Simulation summary

crystal; space group; functional; G [GPa]; E-modulus [GPa]; transverse contraction ratio; mass per unit volume [g/cm3]; bulk modulus under hydrostatic loading [GPa]; universal elastic anisotropy (AU)
La5Ge6; #65; r2SCAN; 36.4; 92.7; 0.27; 6.52; 67.9; 1.1
Ba2PtAu; #11; r2SCAN; 16.1; 42.7; 0.32; 8.78; 40.3; 0.36
SrMgIn2Al; #119; r2SCAN; 33.1; 79.9; 0.21; 4.66; 45.5; 0.08
CaY2ScS4; P2/m; r2SCAN; 55.0; 137; 0.24; 3.95; 89.3; 1.0
V15Al; #221; r2SCAN; 52.2; 141; 0.35; 6.07; 156; 0.53
Nb7W; #139; r2SCAN; 29.1; 83.0; 0.43; 9.78; 188; 2.6
HfZrSn4; #38; r2SCAN; 49.1; 125; 0.27; 8.99; 88.7; 0.38
La3Ni4Zn4; #71; r2SCAN; 14.0; 39.6; 0.42; 7.51; 79.6; 16
TiRu4Ga3; I4/mmm; r2SCAN; 108; 280; 0.30; 10; 230; 0.10
TiIr2Pt; #123; r2SCAN; 191; 474; 0.24; 18; 304; 0.32
LaAuSn; #186; r2SCAN; 36.4; 93.6; 0.29; 9.54; 66.7; 0.97
Zn2(O2)F4; C2/m; r2SCAN+rVV10; 15.4; 40.0; 0.30; 3.93; 24.5; 5.0
Nb2CrPt9; #123; r2SCAN; 104; 275; 0.32; 17.8; 249; 0.40
Lu2Ta2O7; #227; r2SCAN; 94.0; 247; 0.31; 10.5; 221; 0.46
Sc2IrZn; #225; r2SCAN; 50.3; 133; 0.33; 8.33; 128; 0.41
Fe2NbIn; #123; r2SCAN; 72.7; 185; 0.27; 8.63; 134; 1.1